First-principles data

At the DFT-PBEsol level, the (100) facet of CeCuOS (P4/nmm) (film 3.8 angstroms in thickness) shows a VBM depth below vacuum of 3.67 eV.
At the DFT (r2SCAN) level, a Li-on-Ga substitution (Li_Ga) in IrGa4Al (I4/mcm) (sublattice concentration 1/16) (remark: doubtful) shows a substitution energy E_sub of -0.14 eV.
At the DFT-PBEsol level, the (10-10) facet of ditantalum carbide (P-31m) (film 10.9 angstroms in thickness) shows an electronic density of states near the Fermi level (within about 0.2 eV) of 0.554 states/eV per atom.
At the SOGGA11 level, Ba6Se3S2 (C2) shows an atomic volume of 38.7 Å3/atom.
At the HISS level, the (110) surface of chalcopyrite CuBSe2 (I-42d) (3.7 Å film) shows a theoretical smallest direct gap of 3.437 eV.
At the r²SCAN+rVV10 level, Zr2TiVC4 (R3m) shows an electronic density of states near the Fermi level (within about 0.4 eV) of 0.268 states/eV per atom.
According to DFT-PBEsol, a Pb-on-In substitution (Pb_In) (6-fold site) in a sheet of In3Se4 (sublattice concentration 1/12) has an electronic density of states near the Fermi level (within about 0.4 eV) of 0.185 states/eV per atom.
At the DFT (r2SCAN) level, LaLuTa2N4O2 (Fmm2) shows an atomic volume of 12.6 Å3/atom.